Simulation summary

aminated m-HfO2(001) with 3.8 bridging NH2/nm² and 3.8 bridging OH/nm², O atom (in C5HF6O2; bonded to C; accepting an H bond from O) of reacted hexafluoroacetylacetone (enol) (split into C5HF6O2 (on Hf) and H (on O)), θ = 0.95 nm⁻² by PBEsol ΔSCF on r2SCAN+rVV10 geometries (remark: its lab check passed, but had no case like this; the surface is metastable, as it has a lower form; other products may be lower) → binding energy Eb of the oxygen 1s level with respect to the vacuum level of the surface without adsorbates (calibrated to one measured line) 536.32 eV, O 1s binding energy shift relative to the substrate peak 1.51 eV